KBa2CoO4(O2) (space group Ibam) was studied in r²SCAN+U, where its atomic volume equals 16.6 Å³ per atom.

B7 C13 Ca3 (space group Pmm2, No. 25) was studied in GGA-PBEsol, where its bulk elastic modulus equals 136 GPa.

Within r²SCAN, Ba2 Hf1 La2 Mg3 Nd2 O18 Ta2 (space group P-1, No. 2) is found to have a shear modulus G of 80 GPa and a Young's modulus of 202 GPa.

Within r²SCAN+U, O9 Ti2 Zr7 (space group P-62m, No. 189) is found to have an E_f of -2.89 eV atom⁻¹.

Within r²SCAN, Ni9 Sr1 (space group P-6, No. 174) is found to have an atomic volume of 14.8 Å³ per atom.

C1 N4 Ta5 (space group Amm2, No. 38) was studied in r²SCAN, where its atomic volume equals 10.9 Å³ per atom.

Within r²SCAN, Hf1 N4 Ta3 (space group P-6m2, No. 187) is found to have an atomic volume of 11.0 Å³ per atom.

Ba4In2Te2Se5 (space group P4/mbm) was studied in r²SCAN+rVV10, where its bulk elastic modulus equals 34 GPa.

Ge1 Nb2 O6 (space group Cc, No. 9) was studied in r²SCANh, where its ion-clamped dielectric constant equals 5.48, its min ω_opt(Γ) equals 88 cm⁻¹ and its highest zone-centre vibrational frequency including the LO shift equals 945 cm⁻¹.

Bi1 La1 O2 Se1 (space group Cmcm, No. 63) was studied in HSE, where its net magnetic moment μ equals 0.00 Bohr magnetons per atom.

Within r²SCAN, Co1 Mg1 O6 Sr1 Y1 (space group Pc, No. 7) is found to have an atomic volume of 11.1 Å³ per atom.

O1 Ta8 (space group I4/mmm, No. 139) was studied in r²SCAN, where its calculated density equals 16.11 g/cm^3, its energy relative to the most stable decomposition products equals 17 meV per atom, its cohesive energy (E_coh) equals 7.86 eV atom⁻¹ and its N(E_F) equals 0.67 per eV per atom.

Within r²SCAN+rVV10, Al2 O8 P2 S6 W3 (space group P321, No. 150) is found to have a net magnetic moment μ of 0.00 Bohr magnetons per atom.

Within r²SCAN, Al2 Ca3 Sb4 (space group C2/c, No. 15) is found to have a calculated density of 4.10 g/cm^3, an energy relative to the most stable decomposition products of 19 meV per atom and a cohesive energy (E_coh) of 3.46 eV atom⁻¹.

Within r²SCAN+rVV10, S1 Se1 W1 (space group P-6, No. 174) is found to have an atomic volume of 20.2 Å³ per atom.

Within HSE, AlWO4 (space group C2/m) is found to have a calculated minimum vertical gap between the valence and conduction bands of 2.39 eV, a calculated density of 7.73 g/cm^3 and an energy relative to the most stable decomposition products of -12 meV per atom. Experiment gives it a density of 7.69 g/cm³ (single crystal).